Computed values

GeSe (P63/mmc) was studied in vdW-DF-cx, where its density of states within about 0.2 eV of the Fermi level equals 0.122 states/eV per atom.
C14N2H6SeS (P1) (at a pressure of 1.5 GPa) was studied in TASK, where its computed smallest direct gap equals 1.917 eV.
MnPt3 (P63/mmc) was studied in AM05, where its density of states within about 0.2 eV of the Fermi level equals 1.002 states/eV per atom, its spin polarisation near the Fermi level equals 17.47 % and its largest spin moment on one atom equals 3.643 μB. Experiment gives MnPt3 (Cu3Au type, Pm-3m) an ordered moment of 3.64 μB (for Mn).
Mo2Co3Al (Cmmm) (at a pressure of 6 GPa) was studied in DFT (PBEsol), where its density of states within about 0.2 eV of the Fermi level equals 0.782 states/eV per atom.
CoMoIrRh (Pmmm) was studied in DFT (PBEsol) (remark: without LO-TO splitting), where its highest zone-center phonon equals 209 cm-1.
Cd2Ge2PBi2As (P1) (50% unlike-species pairs, P1 ordering) was studied in r2SCAN meta-GGA, where its energy relative to the C2 order equals -9.240 meV/atom.
C8H12 (C2/c) (at a pressure of 6 GPa) was studied in PBEsol+D3(BJ), where its computed smallest direct gap equals 5.805 eV.
Mg2PbZnTe4 (Pm) was studied in SevenNet-l3i5 (machine-learned potential), where its volume equals 35.9 Å³/atom.
C5H5NTe3 (P-1) (at a pressure of 1.5 GPa) was studied in rVV10, where its lattice constant a equals 4.306 Å, its lattice constant b equals 7.027 Å, its lattice constant c equals 13.33 Å, its density equals 3.968 g/cm³, its mean distance to the nearest neighbour equals 1.411 Å and its shortest distance from N to its first shell of neighbours equals 1.378 Å.
Sc2TiC2 (C2/m) was studied in PET-OMat-S (machine-learned potential), where its lowest optical phonon at the zone centre (negative if imaginary) equals 180.2 cm⁻¹.
Within r2SCAN meta-GGA, Y5Ge2O12 (C2/m) is found to have a density of states within about 0.4 eV of the Fermi level of 0.643 states/eV per atom.
Within TASK, S (Cmme) is found to have a hole mass (harmonic mean over directions) of 0.896 m_e.
Within DFT (PBEsol), Pd8Sn3 (C2/m) (uniaxially strained by +4.5% along [100]) is found to have an energy relative to the unstrained cell of 7.313 meV/atom and a uniaxial stress, positive in tension of 3.239 GPa.
Sn2Hg2SeTe3 (R-3m) was studied in MS-B86bl, where its density of states within about 0.2 eV of the Fermi level equals 0.346 states/eV per atom.
Ta5CoRu5Pt (Imm2) was studied in HSE06 hybrid DFT, where its density of states within about 0.4 eV of the Fermi level equals 0.440 states/eV per atom.
Rb2CuPo2 (Ibam) was studied in DFT (PBEsol), where its volume equals 38.7 Å³/atom.
Co2CrGaO6 (R3) (+1.6% isotropic strain within the (0001) plane) was studied in DFT (PBEsol), where its largest spin moment on one atom equals 2.557 μB, its median energy of the optical transitions equals 1.334 eV, its energy relative to the unstrained cell equals 5.205 meV/atom and its mean in-plane stress, positive in tension equals 6.032 GPa.
Within r2SCAN meta-GGA, HfMo3C2N2 (C2/m) is found to have a volume of 10.8 Å³/atom.
YbPd2Pt (P4/mmm) (+0.8% isotropic strain within the (001) plane) was studied in r²SCAN+D3(BJ)-ATM, where its volume equals 16.9 Å³/atom.
V5MoRu4 (P4/mmm) was studied in MACE-MPA-0 (machine-learned potential), where its elastic constant C44 equals 88.95 GPa, its Poisson's ratio (Hill average) equals 0.352, its longitudinal speed of sound in a polycrystal equals 6.134 km/s, its transverse speed of sound in a polycrystal equals 2.930 km/s and its elastic Debye temperature equals 408.7 K.
Sr2Ag3GaSn4 (P-4m2) was studied in r2SCAN meta-GGA, where its volume equals 25.4 Å³/atom.
TaTi2C (Cmmm) was studied in vdW-DF3-opt1, where its density of states within about 0.2 eV of the Fermi level equals 0.778 states/eV per atom and its mean Fermi velocity equals 2.606 10⁵ m/s.
Within DFT (PBEsol), Cd3MgS2Te2 (Pmm2) (-1.6% isotropic strain within the (100) plane) is found to have a volume of 28.3 Å³/atom.
Within HSE06 hybrid DFT, Ba2TlNbO6 (R-3) (remark: doubtful) is found to have a hole mass (harmonic mean over directions) of 0.678 m_e.